| Crystal | System | Theory | Remark | d_min(B_ads-Ru_surf) [Å] |
|---|---|---|---|---|
| BCl3 on an otherwise clean Ru(10-10) surface | adsorbed as the whole molecule, 1.09 per square nanometre | vdW-DF2 | at best metastable, as a reacted form is lower in r2SCAN+rVV10 | 2.20 |